DFT results

With G₀W₀@r2SCAN, we obtain for hexagonal InGaO₃ [#194] a G₀W₀ onset energy for fast impact ionization by hot electrons of 11.6 eV, a G0W0 onset energy for rapid impact ionization by hot holes of 11.6 eV, a hot-electron lifetime 15 eV above the conduction band edge (G0W0) of 3.50 fs and a computed Eg (G0W0, as used in the ionization rates) of 3.65 eV. When InGaO3 (β-Ga2O3 type, C2/m) is measured, the band gap is 3.3 eV (approximate).